DFT results

N-modified Cu(110) (2.8 N nm⁻² added to the bare surface), recoil ejection of N from the surface, outward normal impulse on the nitrogen atom, bound to the surface via 4 copper neighbors and recessed 0.02 Å from the highest atom, 0.72 nm² simulation cell at 0 K
functional: PBEsol on r2SCAN geometries
remark: the same calculation in r2SCAN missed its lab check on differences between elements' cohesive energies
energy to remove a neutral N atom to infinity without relaxation: 5.50 eV